First-principles data

amorphous InGaZnO4 (cooled at 270 K/ps), O atom (bonded to 1 In and 3 Zn; 2.89 Å from the defect) at an O vacancy (charge 0; the missing O was bonded to 1 In and 2 Zn; nearest metals Zn at 1.4 Å, In at 1.7 Å, Zn at 1.8 Å, In at 3.2 Å and Zn at 3.5 Å) / DFT-r2SCAN (remark: such values missed their lab check; a learned potential made the glass; the structure isn't a minimum in HSE06) / ¹⁷O quadrupole coupling C_Q (eQV_zz/h) 2.17 MHz / asymmetry ηQ of the quadrupole coupling tensor 0.74
4H-SiC (space group P63mc), P on Si's site next to a vacancy of C, in its lowest form at each charge / DFT-r2SCAN (remark: its two charges lie on unlike sites or axes; not checked against measurements) / (1-/0) defect level above the top of the valence band 2.12 eV / rate of change with pressure of ET − EV for the (0/-1) level 0 meV/GPa / pressure coefficient of the (0/-1) transition level relative to the conduction band, as depth below the CBM 2 meV/GPa